Within PBE, HfCo3B2 [P6/mmm, #191] (remark: doubtful) is found to have a density of states within about 0.2 eV of the Fermi level of 0.412 states/eV per atom. Within Stillinger-Weber (force field), ordered Hg0.75Zn0.25Te [P-4m2, #115] ((001) plane strained biaxially by +2.4%) is found to have an energy relative to the unstrained cell of 6.215 meV/atom and a mean in-plane stress, positive in tension of 1.265 GPa. VW2MoSi8 [P2/m, #10] was studied in PBE, where its energy of formation equals -0.4 eV/atom. Pb2GaNbO6 [P4/mmm, #123] ((100) plane strained biaxially by -0.5%) was studied in MACE-MPA-0 (machine-learned potential), where its energy relative to the unstrained cell equals 0.600 meV/atom and its mean in-plane stress, positive in tension equals -1.468 GPa. alpha-cristobalite SiO2 (uniaxial strain ∥ [001]: -1.5%) was studied in PBE, where its mean transverse strain equals -0.118 %. Within Stillinger-Weber (force field), ZnHgSSe [P3m1, #156] (at p = 1.5 GPa) is found to have a volume of 24 Å³/atom. Ag2CoSnO4 [Pc] was studied in PBE+U, where its energy of formation equals -1.1 eV/atom. Ba2Sc4HfZrO12 [Pm, #6] was studied in BLYP, where its theoretical band gap equals 3.5 eV.